First-principles data

At the PBE-D4 level, STF-type SiO2 at 336 K and 8 bar (Xe alone) shows an adsorption heat of 33.2 kJ mol⁻¹, an activation barrier for intracrystalline diffusion of 1.64 RT and a log10(K_H [mmol g⁻¹ bar⁻¹]) of 1.73.